MnFeSe2 [P-4m2], +3% axial strain in the [001] direction by TM → magnetic moment per atom 0.92 μB/atom
Zr2Ru3PdSi2Ge [Amm2] by r2SCAN → formation enthalpy -0.72 eV atom⁻¹